{"formula": "the gas-phase dissociative ionization e⁻ + BMe3(OMe2) → BMe2(OMe2) + CH3⁺ + 2 e⁻", "xc": "r2SCAN-D4//ωB97X-D3(BJ)", "remark": "not checked against measurements", "thermochemical threshold energy at 0 K [eV]": 13.98}
{"formula": "amorphous multicomponent oxide with In, Ga and Zn cations in a mole ratio of 1:1:2", "case": "O atom (neighbours Zn at 1.98 Å (which has 4 O), Zn at 2.01 Å (2 O), In at 2.19 Å (6 O), In at 2.26 Å (5 O); 2.77 Å from the defect) at an O vacancy with one H 2.1 Å away (charge 0; as H on metal; the missing O was bonded to 1 In, 1 Ga and 2 Zn; the metals nearest to the vacant site are Zn at 1.6 Å, Zn at 1.9 Å, In at 2.2 Å, Ga at 3.0 Å and Ga at 3.5 Å)", "xc": "HSE06 on r2SCAN geometries", "remark": "not checked against measurements; a learned potential made the glass; it may ionize in a larger cell; this form is never the stable one in HSE06", "isotropic ¹⁷O hyperfine coupling [MHz]": -28.6, "principal ¹⁷O hyperfine value (smallest in size) [MHz]": -21.1, "principal ¹⁷O hyperfine value (middle in size) [MHz]": -21.4, "principal ¹⁷O hyperfine value (largest in size) [MHz]": -43.4}
{"formula": "CuBr bulk", "sg": "F-43m", "case": "etch reaction CuBr(s) + 2 PMe3(g) → CuBr(PMe3)2(g)", "xc": "r2SCAN+rVV10", "overall reaction energy per atom removed [eV]": -1.00}
{"formula": "interstitial O2 in an amorphous In–Ga–Zn oxide with atomic ratio In:Ga:Zn = 1:4:1", "case": "void-adjacent site average", "xc": "HSE06", "remark": "a learned potential made the glass; not checked against measurements; it may sooner change its charge at most sites; a lower hop is often missed; one hop doesn't show how mobile it is", "lowest single-hop barrier (charge 0, O2 moves to another place) [eV]": 2.27}
{"formula": "fluorinated ZnO(10-10) (wurtzite, rearranged, with F) + 1.5 adsorbed HF per nm²", "case": "1.34 nm² slab cell", "xc": "r2SCAN+rVV10", "remark": "a rebuilt layer, which a real surface needn't reach", "mean Bader charge (added F bonded to 3 Zn, with at least one of those over 0.6 Å above it) [e]": -0.76, "mean F-Zn bond length (added F bonded to 3 Zn, with at least one of those over 0.6 Å above it) [Å]": 2.059}
{"formula": "substitutional W on the Hf site near the interface of amorphous HfO2 on monolayer WS2", "case": "at a depth of 5.7 Å in amorphous HfO2 from interface 1, 6-fold coordinated by O", "xc": "HSE06+D3(BJ)", "remark": "one site in one model", "net spin moment (charge state 0) [μB]": 2, "length of the W atom's shortest bond, to O (charge state 0) [Å]": 1.871, "intrinsic atomic orbital (IAO) charge of the W atom (charge state 0) [e]": 1.58, "largest Hirshfeld spin of one atom, on W (charge state 0) [μB]": 1.47}
{"formula": "amorphous ternary oxide containing gallium and zinc in a mole ratio of 1 to 5", "case": "Zn atom (with a share of the trapped electrons; neighbours O at 2.02, 2.02 and 2.07 Å; nearest metal Ga at 2.44 Å; 1.59 Å from the defect) at an O vacancy (charge 0; the missing O was bonded to 1 Ga and 3 Zn; nearest metals Ga at 1.5 Å, Zn at 1.6 Å, Zn at 2.7 Å, Zn at 2.8 Å and Zn at 3.1 Å)", "xc": "r2SCAN", "remark": "such values missed their lab check; a learned potential made the glass", "quadrupole coupling C_Q of ⁶⁷Zn [MHz]": -17.2, "field-gradient asymmetry η": 0.37}
{"formula": "InP", "sg": "F-43m", "case": "Ni on In's site at the P core of the perfect 60° dislocation, Burgers vector 1/2⟨110⟩, line along ⟨110⟩, glide plane (111), core structure: glide set, with a 5/7 ring and a single period, one defect per 16.7 Å of line", "xc": "r2SCAN", "remark": "this method missed its lab check in Si", "binding energy to the dislocation (positive if they attract, charge 0) [eV]": 0.86}
{"formula": "zinc blende AlN with B on 8.33% of the cation sites and Y on 8.33% of the cation sites", "case": "stress-free, one quasi-random Al40B4Y4N48 cell", "xc": "r2SCAN+rVV10", "mean Bader charge of Al [e]": 2.48, "mean Bader charge of Y [e]": 1.94, "mean Bader charge of B [e]": 2.15, "mean Bader charge of N [e]": -2.41}
{"formula": "amorphous ternary oxide containing indium and zinc in a mole ratio of 5 to 1", "case": "O atom (bonded to 4 In; 3.22 Å from the defect) at interstitial H (charge +1; as a hydroxyl; nearest metals Zn at 2.3 Å, In at 2.4 Å, In at 2.4 Å, In at 2.6 Å and In at 3.7 Å)", "xc": "r2SCAN", "remark": "such values missed their lab check; a learned potential made the glass", "quadrupole coupling C_Q of ¹⁷O [MHz]": 2.00, "field-gradient asymmetry η": 0.59}
{"formula": "m-zirconium(IV) oxide", "case": "carbon–gallium complex (C_O–Ga_Zr), charge +2, spin 1/2, on the O site with 3 Zr at a mean 2.09 Å, about C1 symmetry, nucleus: O with 1 C at 1.34 Å and 2 Zr at 2.10 to 2.40 Å, 1.34 Å from the atom with the most spin", "xc": "HSE06", "principal ¹⁷O hyperfine value (smallest in size) [MHz]": 7.18, "principal ¹⁷O hyperfine value (middle in size) [MHz]": 8.45, "principal ¹⁷O hyperfine value (largest in size) [MHz]": -49.5, "core-polarization part of the isotropic ¹⁷O hyperfine coupling [MHz]": 14.9}
{"formula": "Ge(100)-(2×1) with mixed OH/H termination (one OH and one H on every dimer, all OH on a common side of the row) in which 0.8 OH/nm² have been swapped for F", "case": "1.28 nm² slab cell", "xc": "r2SCAN+rVV10", "remark": "from a provisional projection", "mean F-Ge ICOHP (added F bonded to 1 Ge) [eV]": -6.63, "mean F-Ge bond order ICOBI (added F bonded to 1 Ge)": 0.65}
{"formula": "wurtzite AlN", "sg": "P63mc", "case": "S on N's site next to Zr on Al's site, charge 0, spin 1, about C3v symmetry, nucleus: Zr with 4 N at 2.12 to 2.46 Å and 1 S at 2.43 Å, part of the defect and with the most spin", "xc": "r2SCAN on HSE06 geometries", "remark": "hardly checked against measurements for such a metal; much of the isotropic part may be the PAW potential's error; the isotropic part is numerically unsure by about 3 MHz; the orbital term is left out, and may be large; the isotropic part lacks core polarization; in a test radical the isotropic part was over 25% off the all-electron value", "isotropic ⁹¹Zr hyperfine coupling a [MHz]": 54.7}
{"formula": "monoclinic HfO2", "case": "Tc on Hf's site, charge -1, spin 1, about C1 symmetry, nucleus: Hf with 7 O at 2.04 to 2.24 Å, 3.15 Å from the atom with the most spin", "xc": "HSE06", "net spin on the atom (in its Voronoi cell) [electrons]": 0.001}
{"formula": "Co diffusion in fcc Cu along the Σ3 (112) symmetric tilt grain boundary with tilt axis [1-10]", "xc": "RPBE", "remark": "the same calculation in r2SCAN missed its lab check", "energy of the substitutional Co above the most stable state of Co there [eV]": 0.00}
{"formula": "GaAs (gallium monoarsenide)", "case": "boron–oxygen complex (B_Ga–O_As), charge +1, Cs symmetry, atom: the defect's O, with 1 B and 1 Ga as neighbours", "xc": "r2SCAN", "remark": "the structure may be metastable in r2SCAN", "bond angle B-O-Ga [degrees]": 133}